| Crystal | Space group | Functional | Result |
|---|---|---|---|
| Ga$_{3}$Sn$_{5}$ intermetallic | Cmmm, #65 | DFT-r2SCAN | Sn 5p PDOS per atom integrated over occupied states 2.2; E$_{F}$-referenced center of mass of the occupied Sn 5p partial DOS -3.49 eV |
| Pa$_{2}$Sr$_{2}$O$_{5}$Se$_{2}$ | I4/mmm, #139 | DFT-r2SCAN | Se 4p PDOS per atom integrated over occupied states 5.1; band center ε_4p − E$_{VBM}$ of occupied Se states -1.02 eV |
| Mg$_{9}$GaSn$_{2}$ intermetallic | P4/mmm, #123 | DFT-r2SCAN | Sn 5p PDOS per atom integrated over occupied states 4.2; E$_{F}$-referenced center of mass of the occupied Sn 5p partial DOS -2.73 eV |
| BaCuGa | P213 | DFT-r2SCAN | Ga 4p PDOS per atom integrated over occupied states 2.9; E$_{F}$-referenced center of mass of the occupied Ga 4p partial DOS -1.70 eV |
| ordered GeTe$_{0.5}$Se$_{0.5}$ | Pm, #6 | r2SCAN+rVV10 | Ge 4s PDOS per atom integrated over occupied states 1.9; E$_{F}$-referenced center of mass of the occupied Ge 4s partial DOS -7.70 eV; Ge 4p PDOS per atom integrated over occupied states 2.1; Te 5s PDOS per atom integrated over occupied states 1.8; E$_{F}$-referenced center of mass of the occupied Te 5s partial DOS -11.86 eV; Te 5p PDOS per atom integrated over occupied states 4.1 |
| Ta$_{4}$Ir$_{5}$Ga intermetallic | Pmmm, #47 | DFT-r2SCAN | Ta 5d PDOS per atom integrated over occupied states 3.9; E$_{F}$-referenced center of mass of the occupied Ta 5d partial DOS -3.14 eV; Ir 5d PDOS per atom integrated over occupied states 7.9; E$_{F}$-referenced center of mass of the occupied Ir 5d partial DOS -3.46 eV; Ga 4s PDOS per atom integrated over occupied states 1.1; E$_{F}$-referenced center of mass of the occupied Ga 4s partial DOS -7.84 eV |
| calcium bismuth chromium oxide (CaBiCrO$_{5}$) | Pbca, #61 | r2SCAN+U | O 2p PDOS per atom integrated over occupied states 4.9; band center ε_2p − E$_{VBM}$ of occupied O states -3.93 eV |
| copper scandium zirconium selenide (CuScZrSe$_{4}$) | Imma, #74 | DFT-r2SCAN | Cu 3d PDOS per atom integrated over occupied states 9.7; E$_{F}$-referenced center of mass of the occupied Cu 3d partial DOS -1.80 eV; Sc 3d PDOS per atom integrated over occupied states 1.6; Zr 4d PDOS per atom integrated over occupied states 2.6; Se 4p PDOS per atom integrated over occupied states 4.7; E$_{F}$-referenced center of mass of the occupied Se 4p partial DOS -3.15 eV |